Calculated properties

| Compound | Space group | System | Theory | E$_{ZPL}$ (electron capture, initial charge 0) [eV] | d$_{FC}$ (electron capture, initial charge state 0) [eV] | avg. phonon energy (e⁻ capture at q = 0) [meV] | Lower limit of the Huang-Rhys parameter for electron capture at q = 0 | Classical electron capture barrier for charge state 0 [eV] | Free-to-bound emission peak (radiative electron capture, initial q = 0) [eV] |
|---|---|---|---|---|---|---|---|---|---|
| GaAl3P4 | P-43m | Pd on Al's site, an ordered alloy | hybrid DFT (HSE06) | 1.24 | 0.20 | 36 | 5.7 | 1.31 | 1.04 |